formula, symmetry, case, theory, remark, surface energy [J/m2]
Cd₃Zn₂S₅ (1 0 0), "Imm2, no. 44", thickness t = 5.9 Å, r²SCAN+D3(BJ), -, 0.64
VCr₂ (0 0 1), "I4/mmm, no. 139", thickness t = 17.2 Å, LDA, doubtful: it includes the strain energy of another functional's geometry, 4.26
rutile MoO₂ (1 1 0), -, thickness t = 6.9 Å, HSE06, doubtful: it includes the strain energy of another functional's geometry, 1.20
LaIrAl (0 1 0), "Pnma, no. 62", thickness t = 4.2 Å, optPBE-vdW, doubtful: it includes the strain energy of another functional's geometry, 1.03